DFT results

intermetallic RhZn2Al6 (P-62m, no. 189) by MACE-MPA-0 (machine-learned potential) → average volume per atom 16 A^3/atom
W2NbIr (Ama2) by r2SCAN+D3(BJ)-ATM → average volume per atom 16 A^3/atom